DFT results

HSE06 gives Au3AlGa2O6 (space group C2/m, monoclinic) (on the lattice of Ag3AlGa2O6) a computed minimum direct band gap of 1.634 eV.